| crystal | symmetry | functional | calculated band gap [eV] |
|---|---|---|---|
| CaYAl8 intermetallic | #65 | AM05 | 0.00 |
| scandium indium aluminum nitride ScIn2AlN4 | #99 | MS2 | 0.58 |